Computed values

Formula  Symmetry  Case  Theory  Remark  Ionization energy (IE) calculated with the DD-RSH-CAM hybrid functional [eV]  Electron affinity (EA) from the DD-RSH-CAM hybrid functional [eV]
K7AsS2 (131) surface  Cmcm  against: water  DD-RSH-CAM, as a correction to r2SCAN+rVV10  -  2.41  0.14
CaTh2N3F (0001) surface  R-3m  -  DD-RSH-CAM, as a correction to r2SCAN+rVV10  -  3.61  0.99
GeSi17C18 (010) surface  Pm  -  DD-RSH-CAM, as a correction to r2SCAN+rVV10  -  6.35  3.10
B1 MgS (001) surface  -  atoms: as cut  DD-RSH-CAM, as a correction to r2SCAN  -  5.60  1.14
titanite-type CaSi2O5 (100) surface  C2/c  -  DD-RSH-CAM, as a correction to r2SCAN+rVV10  -  9.20  0.16
GeSi19C20 (010) surface  Pm  -  DD-RSH-CAM, as a correction to r2SCAN+rVV10  -  6.27  2.99
Mg2CdTe3 (010) surface  Cmc21  -  DD-RSH-CAM, as a correction to r2SCAN+rVV10  -  6.50  3.26
Rb2LiAlAs2 (010) surface  Ibam  -  DD-RSH-CAM, as a correction to r2SCAN+rVV10  -  2.04  -0.89
Cs2MgS3 (001) surface  P-1  -  DD-RSH-CAM, as a correction to r2SCAN+rVV10  about 0.8 eV less on a face of like energy  4.92  0.23
Mg2HgTe3 (001) surface  Pnnm  -  DD-RSH-CAM, as a correction to r2SCAN+rVV10  -  6.07  3.63
RbNaLi6Si8O20 (001) surface  C2/m  -  DD-RSH-CAM, as a correction to r2SCAN+rVV10  -  8.08  -0.95
Sr2AlHF6 (010) surface  Pnma  -  DD-RSH-CAM, as a correction to r2SCAN+rVV10  -  8.03  -0.72